Computed values

r2SCAN+D3(BJ) run on In2Ga2AlP2As3 (Cm) (remark: doubtful: it includes the strain energy of another functional's geometry) finished: energy relative to the composition-weighted average of In4AlP2As3 and Ga4AlP2As3 in their Cm forms = 11.75 meV atom⁻¹